GeScV2 (space group P4/mmm) / r²SCAN / net moment: 0.0 μB/atom
RbTlS3 (space group P21) / r2SCAN+rVV10 / net moment: 0.0 μB/atom
MgSb2SiTe6 (space group P3) / r2SCAN+rVV10 / net moment: 0.0 μB/atom
O6SnTi2 (space group Pbcn) / r2SCAN+rVV10 / net moment: 0.0 μB/atom
AsNbO3 (space group C2/c) / r2SCAN+rVV10 / net moment: 0.0 μB/atom
AgCsF3 (space group I4/mcm) / r²SCAN / net moment: 0.0 μB/atom
Si3Sn (space group P21/c) / r²SCAN / net moment: 0.0 μB/atom
Ca3GeS5 (space group Cmc21) / r²SCAN / net moment: 0.0 μB/atom